Computed values

1. hexagonal CoNi₅(11-20) slab [P-6m2], 3.7 Å thin film: GGA-PBEsol surface energy per unit area 2.75 J/m^2
2. Ta4Mo3Ir [Pmmm]: GGA-PBEsol Debye temperature from elastic wave velocities 345.6 K
3. tetragonal AlCuNi₂(100) slab [I-4m2], 3.6 Å thin film: r²SCAN density of electronic states g(E) within roughly 0.2 eV on either side of the Fermi level 0.812 states/eV per atom
4. tetragonal Al₂CoNi₂Pt [P4mm], Zn-on-Co substitution (ZnCo), site fraction 1/4: MACE-MPA-0 (machine-learned potential) ΔE_sub 0.06 eV
5. Au2GaSn2 [Cmc21], (010) surface, 6.5 Å film: r2SCAN+SOC calculated band gap 0.00 eV
6. rhombohedral AuBa₂Ir [R3m]: r²SCAN volume 38.8 Å³/atom
7. orthorhombic Br₄GaNa [Pnma]: DD-RSH-CAM calculated largest energy gap near the Fermi level 6.747 eV, calculated energy gap between occupied and unoccupied states 6.747 eV
8. Al8C3N4 [R-3m], F substituting for N (site 2 of 2), 1 in 12: r2SCAN+D4 ΔE_sub 0.65 eV
9. orthorhombic O₃SnSr [Imma], Ir-on-Sr substitution (IrSr), site fraction 1/8: GGA-PBEsol total spin magnetic moment of the cell 3.074 Bohr magnetons
10. tetragonal Ni₄Rh₃(101) slab [I4/mmm], 7.8 Å thin film: r²SCAN E_vac − EF 4.44 eV
11. AsSc₂Se, film with its surfaces parallel to the (11-20) planes, ~10 Å thick ({110} of the parent cubic lattice), outermost Sc replaced by Lu: GGA-PBEsol E_vac − EF 3.24 eV
12. hexagonal ordered ZrSb₀.₅P₀.₅ [P6₃/mmc], Hf-on-Zr substitution (HfZr), site fraction 1/16: AM05 (remark: doubtful: it includes the strain energy of another functional's geometry) ΔE_sub 0.32 eV
13. hexagonal AuIn₂La₃Mg₃ [P-62m]: GGA-PBEsol density of electronic states g(E) within roughly 0.2 eV on either side of the Fermi level 0.921 states/eV per atom, Hill shear modulus 22.86 GPa, polycrystalline Young's modulus (Hill) 59.81 GPa, elastic stiffness constant C11 70.94 GPa, elastic stiffness constant C12 31.47 GPa, elastic stiffness constant C13 48.53 GPa
14. monoclinic Fe₄GaZn(010) slab [C2/m], 4.0 Å thin film: PBEsol+SOC density of electronic states g(E) within roughly 0.2 eV on either side of the Fermi level 0.950 states/eV per atom, maximum site-projected spin moment 2.618 Bohr magnetons, maximum absolute m_orb over all atomic sites 0.076 Bohr magnetons
15. tetragonal La₂O₂Pd [I4/mmm]: MACE-MPA-0 (machine-learned potential) bulk elastic modulus 74 GPa
16. rhombohedral C₃Nb₃Ti [R3m]: MACE-MPA-0 (machine-learned potential) (remark: doubtful: the cell is unstable against strain in DFT) Hill shear modulus 48.91 GPa, polycrystalline Young's modulus (Hill) 135.9 GPa, elastic stiffness constant C11 432.0 GPa, elastic stiffness constant C12 159.2 GPa, elastic stiffness constant C13 109.4 GPa, elastic stiffness constant C33 275.9 GPa